Simulation summary

At the harmonic transition-state theory on rev-vdW-DF2 level, the step in which adsorbed CH$_{3}$CH(CH$_{3}$)NCHCNC(CH$_{2}$)CH$_{3}$ and adsorbed O react to give adsorbed CH$_{3}$CH(CH$_{3}$)NCHCNC(CH$_{2}$)CH$_{2}$ and adsorbed OH on Ni(111) (remark: this method missed its lab check on barriers; the barrier may be too low, as DFT didn't follow the whole path) shows a log10 of the forward rate constant in s⁻¹ at 200 °C, per site at unit coverages of 0.9, a log10 of the forward rate constant in s⁻¹ at 300 °C, per site at unit coverages of 2.9, a log10 of the forward rate constant in s⁻¹ at 400 °C, per site at unit coverages of 4.4 and a common logarithm of the rate constant of the back reaction in s⁻¹ per site, at 300 °C and unit coverages of 3.8.
According to harmonic transition-state theory on RPBE//rev-vdW-DF2, SiH$_{3}$F(ads) → SiH$_{3}$(ads) + F(ads) on Si-terminated tetragonal MoSi$_{2}$(112) has a base-10 logarithm of the forward reaction rate constant in s⁻¹ at 200 °C of 2.8, a base-10 logarithm of the forward reaction rate constant in s⁻¹ at 300 °C of 4.4, a base-10 logarithm of the forward reaction rate constant in s⁻¹ at 400 °C of 5.5, a common logarithm of the rate constant of the back reaction in s⁻¹ per site, at 300 °C and unit coverages of -5.4 and a common logarithm of the reaction probability per molecule striking the surface from the gas at 300 °C of -11.5.
At the harmonic transition-state theory on rev-vdW-DF2 level, the splitting of an adsorbed CH$_{2}$C(C)C(C)CH$_{2}$ molecule into 2 CH$_{2}$CC adspecies on Ru(10$\bar{1}$5) (remark: this method missed its lab check on barriers) shows a base-10 logarithm of the forward reaction rate constant in s⁻¹ at 200 °C of 4.3, a base-10 logarithm of the forward reaction rate constant in s⁻¹ at 300 °C of 5.9, a base-10 logarithm of the forward reaction rate constant in s⁻¹ at 400 °C of 7.0 and a common logarithm of the rate constant of the back reaction in s⁻¹ per site, at 300 °C and unit coverages of 0.7.
According to harmonic transition-state theory on RPBE//rev-vdW-DF2, the elementary step Si$_{2}$H$_{6}$* → SiH$_{3}$SiH$_{2}$* + H* on Si-covered Rh(111) with 9.9 preadsorbed Si atoms per nm² (cell cross-section 1.01 nm^2) (remark: the reactant is unbound in this method, so this means little) has a base-10 logarithm of the forward reaction rate constant in s⁻¹ at 200 °C of 9.8, a base-10 logarithm of the forward reaction rate constant in s⁻¹ at 300 °C of 10.1 and a base-10 logarithm of the forward reaction rate constant in s⁻¹ at 400 °C of 10.3.
At the harmonic transition-state theory on optB88-vdW//rev-vdW-DF2 level, the reaction AlH(Cp)* → Al(Cp)* + H* on Al-terminated Al3Ti(110) (remark: the same calculation in rev-vdW-DF2 missed its lab check on barriers) shows a base-10 logarithm of the forward reaction rate constant in s⁻¹ at 200 °C of 9.1, a base-10 logarithm of the forward reaction rate constant in s⁻¹ at 300 °C of 9.9, a base-10 logarithm of the forward reaction rate constant in s⁻¹ at 400 °C of 10.4 and a common logarithm of the rate constant of the back reaction in s⁻¹ per site, at 300 °C and unit coverages of 10.4.
At the harmonic transition-state theory on optB88-vdW//rev-vdW-DF2 level, the step in which adsorbed CH$_{3}$CHC(O)CHCHCHC and adsorbed O react to give adsorbed CH$_{3}$CHC(O)CCHCHC and adsorbed OH on Ir(111) (remark: the same calculation in rev-vdW-DF2 missed its lab check on barriers) shows a log10 of the forward rate constant in s⁻¹ at 200 °C, per site at unit coverages of 2.1, a log10 of the forward rate constant in s⁻¹ at 300 °C, per site at unit coverages of 4.1, a log10 of the forward rate constant in s⁻¹ at 400 °C, per site at unit coverages of 5.5 and a common logarithm of the rate constant of the back reaction in s⁻¹ per site, at 300 °C and unit coverages of 7.3.
According to harmonic transition-state theory on RPBE//rev-vdW-DF2, the elementary step cyclo[CH$_{2}$CH$_{2}$CH$_{2}$CH$_{2}$CH]* → cyclo[CH$_{2}$CH$_{2}$CH$_{2}$CHCH]* + H* on the Mo(110) surface has a base-10 logarithm of the forward reaction rate constant in s⁻¹ at 200 °C of 10.9, a base-10 logarithm of the forward reaction rate constant in s⁻¹ at 300 °C of 11.2, a base-10 logarithm of the forward reaction rate constant in s⁻¹ at 400 °C of 11.5 and a common logarithm of the rate constant of the back reaction in s⁻¹ per site, at 300 °C and unit coverages of 5.6.
According to harmonic transition-state theory on RPBE//rev-vdW-DF2, the reaction C2H6* → C2H5* + H* on Si-terminated tetragonal WSi2(112) (remark: the reactant is unbound in this method, so this means little) has a base-10 logarithm of the forward reaction rate constant in s⁻¹ at 200 °C of -3.0, a base-10 logarithm of the forward reaction rate constant in s⁻¹ at 300 °C of -0.5 and a base-10 logarithm of the forward reaction rate constant in s⁻¹ at 400 °C of 1.2.